Calculated properties

Task: estimate the HSE06 result for hauerite (manganese disulfide).
Answer: calculated minimum vertical gap between the valence and conduction bands 2.40 eV

Q: What does r2SCAN+rVV10 shifted to the HSE06 gap give for C8H14AgNO5S (P-1)?
A: The n(0) is 1.74, the high-frequency dielectric constant is 3.03, the real refractive index (589 nm) is 1.78, the Δn(λ → ∞) is 0.232, the birefringence (λ = 589 nm) is 0.271 and the reciprocal dispersive power is 26.